{"formula": "InNpO4 (indium neptunium oxide)", "sg": "Cmmm", "xc": "r2SCAN", "V/N [Å³ per atom]": 13.7}
{"formula": "Cs3RbMn2Br9 (cesium rubidium manganese bromide)", "sg": "P-3m1", "xc": "r²SCAN+U+rVV10", "V/N [Å³ per atom]": 35.8}
{"formula": "CuSbSe", "sg": "Pmn21", "xc": "r2SCAN", "V/N [Å³ per atom]": 21.4}
{"formula": "Co13Ir2 intermetallic", "sg": "P-1", "xc": "r2SCAN", "V/N [Å³ per atom]": 11.5}